HSE run on α-quartz SiO2 in P3221, F on O's site next to S on O's site, net spin 1 μB at charge 0 and 0 μB at charge -1, in a metastable form at charge -1 (remark: one charge is never the lowest (negative U); one vibration describes it poorly; such values missed their lab check) finished: HR factor, q = 0, starting at the q = -1 geometry = 120, effective phonon frequency ħΩ for charge state 0 in the 0/-1 configuration coordinate diagram = 20 meV, HR factor, q = -1, starting at the q = 0 geometry = 56, effective phonon frequency ħΩ for charge state -1 in the 0/-1 configuration coordinate diagram = 26 meV, spectral width of the emission at T = 0 K (h⁺ capture, initial q = -1) = 0.63 eV
rev-vdW-DF2 run on Ta at the coincidence interface of Rh(111) with two sheets of graphene, one solute atom per 0.81 nm², matched at 13:16 surface cells, rotated by 13.9°, graphene strained by -1.6% and -1.6% (remark: not checked against measurements; an idealized interface, with no sites tried inside the graphene) finished: segregation energy at the preferred site with respect to the substitutional position in bulk Rh (negative = exothermic) = -0.43 eV
GGA-PBEsol run on WC-type TaN, vacancy-assisted diffusion of substitutional Zr on Ta sites, path: the lowest for long-range travel (remark: a rival form or path lies close; not checked against measurements) finished: activation energy for migration under hydrostatic strain, volume change -1.5% = 4.088 eV, activation energy for migration under hydrostatic strain, volume change +1.5% = 3.884 eV, diffusion barrier at -2% equibiaxial strain in the (001) plane = 4.350 eV, diffusion barrier at +2% equibiaxial strain in the (001) plane = 3.531 eV, migration energy at -1% strain under uniaxial stress along [100], most favorable orientation = 3.977 eV, migration energy at +1% strain under uniaxial stress along [100], most favorable orientation = 3.877 eV
r²SCAN+rVV10 run on polar orthorhombic (Pca21) HfO2 with Be on 3.12% of the cation sites and compensating vacancies on 1.56% of the O sites, (001) film at +2% biaxial strain, one quasi-random Hf31BeO63 cell, uniform polarization reversal with the polar and spacer layers swapping roles finished: transition-state cell volume normalized per cation site = 34.32 Å3, theoretical electronic band gap (at the transition state) = 4.4 eV